Calculated properties

We ran r²SCAN on Nd2SiO5 (P21/c) and found that its hole effective mass along b is 3.0 m_e, its hole effective mass at 12 degrees from the direction perpendicular to the ab plane is 4.0 m_e and its hole eff. mass (12° from a) is 12 m_e.
We ran r²SCAN on Be2AcNaH8 (P-3) and found that its hole eff. mass (ab plane) is 1.4 m_e and its hole effective mass along the c axis is 8.4 m_e.
We ran r²SCAN on Ba2As6O11 (P-1) and found that its effective hole mass 16° away from the [11−1] direction is 4.4 m_e, its effective hole mass 14° away from the [1−11] direction is 5.4 m_e and its effective hole mass 12° away from the [1−1−1] direction is 31 m_e.
When Y2PrCs3Se6 (C2/m) is calculated with r2SCAN+rVV10, the hole effective mass along a is 0.59 m_e, the hole effective mass along b is 0.59 m_e and the effective mass of holes along c* is 3.9 m_e.